{"formula": "cubic BaSrTi₂O₆ (BST50)", "sg": "Fm3̄m", "case": "+1.5% equibiaxial strain in (001)", "xc": "PBEsol", "total energy per atom referenced to zero strain [meV per atom]": 5.877, "mean biaxial stress (tension positive) [GPa]": 5.113}
{"formula": "PAsO4", "sg": "Pnma", "case": "-2.4% biaxial strain in the (001) plane", "xc": "MACE-MPA-0+D3(BJ) (machine-learned potential)", "total energy per atom referenced to zero strain [meV per atom]": 4.274, "mean biaxial stress (tension positive) [GPa]": -2.447}
{"formula": "cubic Li₂PdAu", "sg": "Fm3̄m", "xc": "PBE", "lowest q = 0 optical phonon frequency ν_opt (minus sign if imaginary) [cm⁻¹]": 104.3}
{"formula": "Ti2ZrMoSi4", "sg": "Pm", "case": "+3.6% uniaxial strain along [100], other dimensions held", "xc": "PBE", "DOS near EF (about ±0.2 eV) [states/eV per atom]": 0.570, "total energy per atom referenced to zero strain [meV per atom]": 17.03, "σ (uniaxial, tension positive) [GPa]": 9.543}